Calculated properties

a 4-atom Pd cluster on bare Si(100), with buckled dimers (p(2×2)), lowest heaped or upright form by r²SCAN+rVV10 (remark: an atom lies within the surface) -> shortest Pd-Pd distance in the cluster 2.70 Å, shortest bond length to surface Si 2.25 Å, net Bader charge of the cluster -2.04 e, net spin magnetisation of the cluster by Hirshfeld partitioning 0.0 μ_B, adhesion energy of the cluster to the support, without cluster relaxation energy (positive = attractive) 11.41 eV